Calculated properties

Calculations on CaZn₄Ge₃ (#123) with r2SCAN yield a permittivity at 633 nm (ε1) of 8.4 and a permittivity at 633 nm (ε2) of 24.